Calculated properties

With r²SCAN+rVV10, we obtain for SnClI (space group Pnma) (under uniaxial strain of -0.5% in the [010] direction) a first-shell Sn bond distance (max.) of 3.075 Å and a mean strain normal to the load axis of 0.293 %.
Calculations on Si8Ge3C3Sn2 (space group Pm) (at 1.5 gigapascals) with DFT-r2SCAN yield a first-shell Sn bond distance (max.) of 2.595 Å and a relative volume variation of -1.433 %.
Calculations on CdSnO2 (space group Pmn21) (+1.5% uniaxial strain along [010]) with r²SCAN+rVV10 yield a first-shell Sn bond distance (max.) of 2.167 Å and a mean strain normal to the load axis of -0.202 %.
With r²SCAN+rVV10, we obtain for HfSnPt2Se8 (space group P2/m) (+1.5% biaxial strain in the (001) plane) a first-shell Sn bond distance (max.) of 2.716 Å and a perpendicular strain ε⊥ along the (001) normal of -1.781 %.
With DFT-r2SCAN, we obtain for SnPt3Te8 (space group P2/m) (-3% biaxial strain in the (010) plane) a first-shell Sn bond distance (max.) of 2.938 Å and a perpendicular strain ε⊥ along the (010) normal of 1.582 %.
Calculations on ZnSnSCl2 (space group Cmcm) (-1.6% uniaxial strain along [001]) with r²SCAN+rVV10 yield a first-shell Sn bond distance (max.) of 2.831 Å and a mean strain normal to the load axis of 0.581 %.
Calculations on Sn3Pb3S2Te4 (space group Pm) (under uniaxial strain of -0.5% in the [100] direction) with DFT-HSE06 yield a first-shell Sn bond distance (max.) of 3.526 Å.
Calculations on strontium stannate (SrSnO3) (space group Imma) with DFT-HSE06 yield a first-shell Sn bond distance (max.) of 2.056 Å.